First-principles data

crystal & system & method & remark & result \\
\hline
monoclinic HfO2 & titanium replacing hafnium paired with nitrogen replacing oxygen (Ti_Hf–N_O), charge +2, spin 1/2, on the O site with 3 Hf at a mean 2.08 Å, about C1 symmetry, nucleus: O with 1 Ti at 1.93 Å and 2 Hf at 2.13 to 2.20 Å, 2.46 Å from the atom with the most spin & HSE06 & - & net p spin on the atom (in its PAW sphere) 0.047 electrons \\
amorphous SiO2 containing 1.4 free OH per nm² & top Si atom (originally bonded to 4 O) carrying 1 HCOO (the surface has 1 H on its O atoms), surface unit cell of 1.45 nm² & r2SCAN+rVV10 & a state may be metastable; one patch of a glass that a learned potential made; the site is in a strained three-membered ring; the surface is metastable, as it has a lower form & outward displacement of the Si atom -0.24 Å \\